Simulation summary

We ran r²SCAN on AgSrGe2 in Pnma, No. 62 and found that its CIELAB lightness is 70, its CIELAB red-green coordinate a* is 1, its yellowness (b*) is -4 and its chroma C* is 4.